ordered Zn₀.₂₅Cd₀.₇₅O (P4̄3m, #215) by PBE -> lattice parameter a 4.994 Å, ρ_calc 6.221 g cm⁻³, mean NN distance 2.089 Å, mean Cd–neighbor distance (4 nearest neighbors) 2.217 Å
AlO₄P (P2₁, #4) by LAK -> calculated E_gap 5.7 eV [experiment: AlO4P (phase not stated): optical gap 8.1 eV]
MoS₃SeW (Cm, #8), two-dimensional structure, 1 layer by PBE+rVV10L (remark: doubtful) -> E_vac − E_VBM 5.9 eV
Ru₂TaTi (P4/mmm, #123) by rev-vdW-DF2 (remark: doubtful: it includes the strain energy of another functional's geometry) -> formation energy per atom -0.5 eV per atom
Ca₃LaSi₈ (P4̄m2, #115), neutral silicon vacancy (site 1 of 4), 24-atom cell by r2SCAN -> DOS near E_F (about ±0.4 eV) 0.283 states/eV per atom
Ba₂O₆SnTi (Fm3̄m, #225) by optB86b-vdW -> compression modulus 160 GPa
GeSi₂ (C2/m, #12) by PBE -> formation energy per atom 0.0 eV per atom
Ge₂Pd₂Sr (I4/mmm, #139) by LAK -> DOS near E_F (about ±0.4 eV) 0.515 states/eV per atom